Computed values

At the ωB97X-D3(BJ) level, gaseous Fe(CO)4(NCMe) (name: (acetonitrile)tetracarbonyliron) shows a largest C–Fe–N bond angle of 180 °.